First-principles data

barium trititanate (010) surface [P2₁/m, no. 11] | r2SCAN | surface energy σ: 0.76 J/m²
PtHgCd₂ (210) surface [Fm3̄m, no. 225] | r2SCAN+rVV10 | surface energy σ: 0.77 J/m²
HfMo₇ (101̄) surface [C2/m, no. 12] | r2SCAN | surface energy σ: 2.83 J/m²
Cd₅O₂(PO₄)₂ (001) surface [P2₁/c, no. 14] | r2SCAN+rVV10 | surface energy σ: 0.89 J/m²
NaBa₄B₃N₆ (110) surface [Im3̄m, no. 229] | r2SCAN (remark: may be polar) | surface energy σ: 1.00 J/m²
BiAsO4 [P21/c], (21-1) surface | r2SCAN | surface energy σ: 0.45 J/m²
Te₂SO₇ (010) surface [Pmn2₁, no. 31] | r2SCAN+rVV10 | surface energy σ: 0.38 J/m²
Ni₃GeN (130) surface [Cmcm, no. 63], non-spin-polarized | PBEsol | surface energy σ: 0.63 J/m²